Simulation summary

ordered Cs0.2K0.8H (C2/m, No. 12), (1 0 0) facet, 11.7 Å thick film
functional: HSE06
calculated bandgap energy: 3.4 eV

LaNaC2O6 (Pmc21, No. 26)
functional: optB86b-vdW
calculated largest eigenvalue gap in the neighborhood of the Fermi level: 4.101 eV
calculated E_LUMO − E_HOMO: 4.101 eV

ScAcO3 (Imma, No. 74)
functional: LDA
calculated largest eigenvalue gap in the neighborhood of the Fermi level: 3.888 eV
calculated E_LUMO − E_HOMO: 3.888 eV

Sn8Au7AgSb8 (P1, No. 1)
functional: r²SCAN
remark: doubtful: it includes the strain energy of another functional's geometry
heat of formation: -0.1 eV atom⁻¹

AlGaIn2O6 (R-3, No. 148)
functional: SevenNet-0 (machine-learned potential)
heat of formation: -1.9 eV atom⁻¹

CoFeTaTi (F-43m, No. 216), (1 1 0) facet, 4.2 Å thick film
functional: PBEsol+SOC
density of states N(E) averaged over approximately E_F ± 0.2 eV: 1.054 states/eV per atom
maximum spin magnetic moment on a single atom: 0.001 μ_B

Bi2S2Te (R-3m)
functional: MACE-MPA-0+D3(BJ) (machine-learned potential)
G_Hill: 12.44 GPa
isotropic Young's modulus in the Voigt–Reuss–Hill (VRH) scheme: 31.31 GPa
C11: 63.02 GPa
C12: 23.61 GPa
C13: 16.54 GPa
C33: 15.03 GPa

Zn3Li3Cu8 (C2/m, No. 12)
functional: r²SCAN+D3(BJ)
density of states N(E) averaged over approximately E_F ± 0.4 eV: 0.270 states/eV per atom

IrGe (Pnma, No. 62), (1 0 0) facet, 11.1 Å thick film
functional: r²SCAN
remark: doubtful
density of states N(E) averaged over approximately E_F ± 0.2 eV: 0.488 states/eV per atom

ZrTe, neutral Te vacancy in a sheet, 36-atom cell
functional: HSE06
maximum spin magnetic moment on a single atom: 0.233 μ_B

HgTl2SiSe4 (I-42m, No. 121), neutral silicon vacancy, 32-atom supercell, elemental reference states
functional: r²SCAN
energy of formation: 3.6 eV

IrSiTe (P21/c, No. 14), (0 0 1) facet, 14.5 Å thick film
functional: PBEsol
surface energy per unit area: 1.3 J/m²

RhCo6Pt (P4/mmm), neutral Rh vacancy, 32-atom cell, from the pure elements
functional: MACE-MPA-0 (machine-learned potential)
energy of formation: 1.9 eV

CuAu6 (I4/mmm, No. 139)
functional: r²SCAN
remark: doubtful: the cells may differ in a second way, such as a distortion that only some of them made, so their differences needn't come from the stated change
cell volume per atom: 17 Å³ per atom

Co2NbSc (P4/mmm, No. 123), (1 1 0) facet, 4.3 Å thick film
functional: PBEsol
surface energy per unit area: 1.7 J/m²

V2NAs (P63/mmc, No. 194), (11-20) facet, 7.6 Å thick film
functional: r²SCAN
mean nearest-neighbour distance: 2.087 angstrom
vertical distance between the film's topmost and bottommost nuclei: 7.121 angstrom
shortest interatomic distance d_min: 1.906 angstrom